| Formula | System | Functional | Remark | EB(W 4f7/2) (EF = 0, calibrated to one experimental line) [eV] | W 4f7/2 BE shift from the substrate signal [eV] |
|---|---|---|---|---|---|
| clean (110) surface of tungsten | surface W atom (bonded to 10 W, and to C and S of the adsorbate; 0.1 Å above the adsorbate-free surface's top heavy atom) beside reacted thiophene (split into C4H4 (on W) and S (on W)), coverage 0.88 per nm² | RPBE ΔSCF on r2SCAN+rVV10 geometries | its lab check passed, but had no case like this; other products may be lower | 31.31 | -0.08 |